formula	system	method	remark	shortest Hf–O bond [angstrom]	length of the longest hafnium–oxygen bond [angstrom]	d(Hf–O_ads) [angstrom]
clean monoclinic HfO$_{2}$(-111) slab	surface Hf atom (bonded to 6 O, and to O of the adsorbate; 1.4 Å below the adsorbate-free surface's top heavy atom; one of 3 alike) beside intact adsorbed dicobalt hexacarbonyl tert-butylacetylene, 0.76 nm⁻² coverage	r²SCAN+rVV10	at best metastable, as a reacted form is lower	2.07	2.14	2.42